First-principles data

hexagonal carbon bisulfide (P6$_3$/mmc), under 1.5 GPa pressure
functional: SCAN
remark: doubtful: it includes the strain energy of another functional's geometry
enthalpy with the P42/mnm phase taken as zero: 1463 meV per atom

tetragonal carbon ditelluride (P4$_1$2$_1$2), under 2 GPa pressure
functional: SCAN
remark: doubtful: it includes the strain energy of another functional's geometry
enthalpy with the P42/mnm phase taken as zero: -280.8 meV per atom